Computed values

When hafnium tungsten nitride (HfWN) (P3m1) is calculated with PBEsol, the formation energy from the elements is -0.8 eV/atom. We ran LDA on a neutral Zn-on-Si antisite (ZnSi) in yttrium palladium zinc silicide (Y₃PdZn₃Si₂) (P31m) (27-atom cell) and found that its density of states N(E) averaged over approximately EF ± 0.4 eV is 0.480 states/eV per atom.